First-principles data

At the r2SCAN meta-GGA level, TiPtCu4 in F-43m (remark: without LO-TO splitting) shows a highest optical phonon frequency at Γ of 385 cm^-1.
According to DFT (PBEsol), La2NiZn in Amm2 (+1.5% (001) biaxial strain) (remark: without LO-TO splitting) has a highest optical phonon frequency at Γ of 173 cm^-1.
According to DFT (PBEsol), Au2Cu2SnSb in R3m (remark: without LO-TO splitting) has a highest optical phonon frequency at Γ of 186 cm^-1.
At the r2SCAN+D3(BJ) level, AgNCO in P21/m (-4.5% [100] uniaxial strain, lateral dimensions fixed) shows a calculated minimum direct energy gap of 3.517 eV.
At the TASK level, CsKLi2Te2 in P4mm shows a hole eff. mass (directional harmonic avg.) of 0.935 m0.
At the HSE06+D3(BJ) level, Hf2GeS4Se2 in Cm (uniaxial strain ε = -1% along [010]) shows a cell volume per atom of 22 Å^3/atom.
At the DFT (PBEsol) level, KBi2NbO6 in C2/m shows a polycrystalline shear wave velocity of 2.078 km s⁻¹ and a Debye temperature from elastic constants of 276.9 K.
According to DFT (PBEsol), GaBr2I in P63/mmc (-1.5% biaxial strain in the (11-20) plane) (remark: without LO-TO splitting) has a highest optical phonon frequency at Γ of 203 cm^-1.